Simulation summary

Calculations on orthorhombic CaMg<sub>5</sub>Pt<sub>6</sub> [Cmmm] with HSE06 hybrid DFT yield a density of states N(E) averaged over approximately E<sub>F</sub> ± 0.4 eV of 0.195 states/eV per atom. With HISS, we obtain for rhombohedral ClHNiO(010) [R3m] (slab thickness = 4.9 Å) (remark: doubtful: the result may have an error that comes from the set-up or the analysis) a largest single-site spin moment (m<sub>max</sub>) of 1.738 Bohr magnetons. Calculations on a film, in (110) orientation, of I<sub>3</sub>InMn (thickness t ≈ 8 Å (ordered-cell indices), Cl substitution at the outermost I sites) with HSE12 yield an E<sub>vac</sub> − E<sub>CBM</sub> of 3.08 eV. With N12, we obtain for triclinic Ga<sub>3</sub>InMg<sub>4</sub>Zn<sub>8</sub> [P-1] (remark: doubtful: it includes the strain energy of another functional's geometry) an enthalpy of formation of 0.00 eV per atom. Calculations on tetragonal CoMn<sub>4</sub>Ti<sub>5</sub>(110) [P4/mmm] (slab thickness = 8.3 Å) with r2SCAN+rVV10 (remark: doubtful) yield a calculated bandgap of 0.00 eV. With PET-OMat-S (machine-learned potential), we obtain for tetragonal Ca<sub>4</sub>Cd<sub>3</sub>Ge<sub>4</sub>Hg [I-42m] a Hill shear modulus of 25.37 GPa, a Young's modulus (Voigt–Reuss–Hill average) of 64.33 GPa, a highest Γ-point phonon frequency of the simulation cell of 170.6 cm^-1, a CaHgGe–CaCdGe mixing energy (P4/nmm endmembers as reference) of -1.257 meV atom⁻¹, a ν<sub>H</sub> of 0.268 and a longitudinal wave speed c<sub>L</sub> in a polycrystal of 3.783 km s⁻¹. With OFR2, we obtain for monoclinic Pb<sub>7</sub>S<sub>4</sub>Se<sub>3</sub> [C2/m] a calculated largest E<sub>g</sub> near the Fermi energy of 0.493 eV and a calculated E<sub>LUMO</sub> − E<sub>HOMO</sub> of 0.493 eV. Calculations on triclinic C<sub>12</sub>Nb<sub>7</sub>P<sub>2</sub>Ta<sub>7</sub>V<sub>7</sub> [P1] (closely spaced dopants) with DFT (PBEsol) yield a density of states N(E) averaged over approximately E<sub>F</sub> ± 0.4 eV of 0.463 states/eV per atom. With r2SCAN meta-GGA, we obtain for a film, in (100) orientation, of GeRu<sub>2</sub>Ta (thickness t ≈ 8 Å (ordered-cell indices), Cu substitution at the outermost Ru sites) a WF of 4.41 eV. Calculations on a V<sub>Hf</sub> (q = 0) center (site 1 of 2) in orthorhombic GeHf<sub>2</sub>O<sub>8</sub>Ti [Pmmm] (supercell of 36 atoms) with mBEEF yield a M<sub>tot</sub> per cell of 4 Bohr magnetons and a largest single-site spin moment (m<sub>max</sub>) of 0.570 Bohr magnetons. Calculations on a Pb<sub>Al</sub> center (site 2 of 3) in rhombohedral Al<sub>3</sub>As<sub>8</sub>Ga<sub>5</sub> [R3m] (1 of 9 replaced) with r2SCAN meta-GGA yield a length of lattice vector a of 4.036 Å, a c-axis lattice parameter of 79.08 Å, a ⟨d⟩ from the doped site to its 4 NNs of 2.751 Å and a relative change in volume per atom of 1.910 %. With r2SCAN meta-GGA, we obtain for a V<sub>Ge</sub> (q = 0) center (4-fold site) in tetragonal Ge<sub>2</sub>NbNi [P4/nmm] (supercell of 32 atoms) (remark: doubtful) a M<sub>tot</sub> per cell of 2.691 Bohr magnetons. With HSE06 hybrid DFT, we obtain for cubic RuV<sub>3</sub> [Fm-3m] a density of states N(E) averaged over approximately E<sub>F</sub> ± 0.2 eV of 0.480 states/eV per atom and a ⟨v<sub>F</sub>⟩ of 6.001 10⁵ m/s. With DFT-LDA, we obtain for an I<sub>i</sub> (q = 0) center in monoclinic iodine [P2/c] (supercell of 32 atoms) (remark: doubtful) a M<sub>tot</sub> per cell of 0.010 Bohr magnetons and a largest single-site spin moment (m<sub>max</sub>) of 0.000 Bohr magnetons. Calculations on a Ba<sub>K</sub> center (site 1 of 2) in rhombohedral Cl<sub>6</sub>K<sub>2</sub>ScTl [R3] (1 of 8 replaced) with DFT (PBEsol) yield a M<sub>tot</sub> per cell of 1 Bohr magnetons and a largest single-site spin moment (m<sub>max</sub>) of 0.179 Bohr magnetons. With DFT (PBEsol), we obtain for monoclinic FeIr<sub>3</sub>Ru [C2/m] a density of states N(E) averaged over approximately E<sub>F</sub> ± 0.2 eV of 0.986 states/eV per atom, a near-E<sub>F</sub> spin polarization of 10.39 %, a Hill shear modulus of 165.3 GPa, a Young's modulus (Voigt–Reuss–Hill average) of 421.7 GPa, a largest single-site spin moment (m<sub>max</sub>) of 2.157 Bohr magnetons and a ν<sub>H</sub> of 0.276.